First-principles data

beta-silicon nitride, (0001)-oriented surface, 4.4 Å thick film | HSE06 | theoretical E_g 2.40 eV; vs experiment: bulk Si3N4 (amorphous): band gap 5.0 eV (approximate value)
Sn₆Ge₈SiC₅ (No. 6) | PBEsol | formation energy referenced to the R3m phases of Sn₃Ge₄Si₃ and Sn₃Ge₄C₃ 54.91 meV per atom